Computed values

Formula  Symmetry  System  Functional  Calculated smallest direct gap [eV]  lab value
SrAg₂Se₂  No. 164  -  r²SCAN  1.000  -
CaAl₂C₂  No. 164  under biaxial strain of -3.6% in the (0001) plane  HSE06  2.802  -
ScInS3  P21/m  +1.5% uniaxial strain along [010]  LDA  1.622  -
Ba5Te3SSe  Cm  -  HSE06  2.716  -
CaZn3SSe3  P3m1  -  optB88-vdW  1.311  -
SrZnOTe  No. 186  under biaxial strain of +0.75% in the (10-10) plane  r2SCAN+D3(BJ)-ATM  2.380  -
Cd2Zn2S3Se  Pm  -  HISS+SOC  2.793  -
wurtzite AlSb  No. 186  -  HSE06  1.595  AlSb (zincblende, F-43m): smallest direct gap 2.3 eV (295 K, critical point E0, electroreflectance)